With r²SCAN + SOC, we obtain for BaYCuTe3 (space group P2_1/m) a valence spin splitting of 0.00 meV, a valence spin splitting coefficient α of 0.00 eV Å, a conduction spin splitting of 0.00 meV and a conduction spin splitting coefficient α of 0.00 eV Å.
Calculations on C18H4F4N4S4 (space group P-1) with r²SCAN + SOC yield a valence spin splitting of 0.00 meV, a valence spin splitting coefficient α of 0.00 eV Å, a conduction spin splitting of 0.00 meV and a conduction spin splitting coefficient α of 0.00 eV Å.
Calculations on Ba3Te2O9 (space group R-3c) with r²SCAN + SOC yield a valence spin splitting of 0.00 meV, a valence spin splitting coefficient α of 0.00 eV Å, a conduction spin splitting of 0.00 meV and a conduction spin splitting coefficient α of 0.00 eV Å.
Calculations on Ga2TeSeS (space group Cc) with r²SCAN + SOC yield a valence spin splitting of 56 meV, a valence spin splitting coefficient α of 0.52 eV Å, a conduction spin splitting of 0.00 meV and a conduction spin splitting coefficient α of 0.16 eV Å.
With r²SCAN + SOC, we obtain for Li5CoF8 (space group Cmmm) a valence spin splitting of 0.00 meV, a valence spin splitting coefficient α of 0.00 eV Å, a conduction spin splitting of 0.00 meV and a conduction spin splitting coefficient α of 0.00 eV Å.
Calculations on HfZr3S8 (space group R-3m) with r²SCAN + SOC yield a valence spin splitting of 0.00 meV, a valence spin splitting coefficient α of 0.00 eV Å, a conduction spin splitting of 0.00 meV and a conduction spin splitting coefficient α of 0.00 eV Å.
With r²SCAN + SOC, we obtain for LaCuSe2 (space group P2_1/c) a valence spin splitting of 0.00 meV, a valence spin splitting coefficient α of 0.00 eV Å, a conduction spin splitting of 0.00 meV and a conduction spin splitting coefficient α of 0.00 eV Å.
With r²SCAN + SOC, we obtain for Na2CaCeTe4 (space group P2/m) a valence spin splitting of 0.00 meV, a valence spin splitting coefficient α of 0.00 eV Å, a conduction spin splitting of 0.00 meV and a conduction spin splitting coefficient α of 0.00 eV Å.
With r²SCAN + SOC, we obtain for Zr3TiO8 (space group I-42m) a valence spin splitting of 0.00 meV and a conduction spin splitting of 0.00 meV.
With r²SCAN + SOC, we obtain for Al5As3Se3 (space group Pmm2) a valence spin splitting of 0.00 meV, a valence spin splitting coefficient α of 0.05 eV Å and a conduction spin splitting of 0.00 meV.
With r²SCAN + SOC, we obtain for Cs2PtAs2S6 (space group P-3) a valence spin splitting of 0.00 meV, a valence spin splitting coefficient α of 0.00 eV Å, a conduction spin splitting of 0.00 meV and a conduction spin splitting coefficient α of 0.00 eV Å.
Calculations on Rb2NbSe2S (space group C2/m) with r²SCAN + SOC yield a valence spin splitting of 0.00 meV, a valence spin splitting coefficient α of 0.00 eV Å, a conduction spin splitting of 0.00 meV and a conduction spin splitting coefficient α of 0.00 eV Å.
With r²SCAN + SOC, we obtain for SrSiF (space group R-3m) a valence spin splitting of 0.00 meV, a valence spin splitting coefficient α of 0.00 eV Å, a conduction spin splitting of 0.00 meV and a conduction spin splitting coefficient α of 0.00 eV Å.
With r²SCAN + SOC, we obtain for Bi3Mg2Nb3O14 (space group R-3m) a valence spin splitting of 0.00 meV, a valence spin splitting coefficient α of 0.00 eV Å, a conduction spin splitting of 0.00 meV and a conduction spin splitting coefficient α of 0.00 eV Å.
Calculations on TlBH4 (space group F-43m) with r²SCAN + SOC yield a valence spin splitting of 0.00 meV, a valence spin splitting coefficient α of 0.06 eV Å, a conduction spin splitting of 350 meV and a conduction spin splitting coefficient α of 1.4 eV Å.
With r²SCAN + SOC, we obtain for Tl2TiS3 (space group P21/m) a valence spin splitting of 0.00 meV, a valence spin splitting coefficient α of 0.00 eV Å, a conduction spin splitting of 0.00 meV and a conduction spin splitting coefficient α of 0.00 eV Å.
With r²SCAN + SOC, we obtain for C6H4N4S (space group Pbcn) a valence spin splitting of 0.00 meV, a valence spin splitting coefficient α of 0.00 eV Å, a conduction spin splitting of 0.00 meV and a conduction spin splitting coefficient α of 0.00 eV Å.
Calculations on C9H9ClCuN5 (space group P-1) with r²SCAN + SOC yield a valence spin splitting of 0.00 meV, a valence spin splitting coefficient α of 0.00 eV Å, a conduction spin splitting of 0.00 meV and a conduction spin splitting coefficient α of 0.00 eV Å.
Calculations on PbSnI4 (space group C2/m) with r²SCAN + SOC yield a valence spin splitting of 0.00 meV, a valence spin splitting coefficient α of 0.00 eV Å, a conduction spin splitting of 0.00 meV and a conduction spin splitting coefficient α of 0.00 eV Å.
Calculations on C24H16Cl4I2N4O4Ru2 (space group P-1) with r²SCAN + SOC yield a valence spin splitting of 0.00 meV, a valence spin splitting coefficient α of 0.00 eV Å, a conduction spin splitting of 0.00 meV and a conduction spin splitting coefficient α of 0.00 eV Å.
Calculations on CsRb2CdCl5 (space group I4/mcm) with r²SCAN + SOC yield a valence spin splitting of 0.00 meV, a valence spin splitting coefficient α of 0.00 eV Å, a conduction spin splitting of 0.00 meV and a conduction spin splitting coefficient α of 0.00 eV Å.
Calculations on Fr2TiTe3O12 (space group R-3m) with r²SCAN + SOC yield a valence spin splitting of 0.00 meV, a valence spin splitting coefficient α of 0.00 eV Å, a conduction spin splitting of 0.00 meV and a conduction spin splitting coefficient α of 0.00 eV Å.
Calculations on C11H9F2N3O2 (space group P21) with r²SCAN + SOC yield a valence spin splitting of 0.00 meV and a conduction spin splitting of 0.00 meV.
With r²SCAN + SOC, we obtain for Li6HfTi2N6 (space group P-3) a valence spin splitting of 0.00 meV, a valence spin splitting coefficient α of 0.00 eV Å, a conduction spin splitting of 0.00 meV and a conduction spin splitting coefficient α of 0.00 eV Å.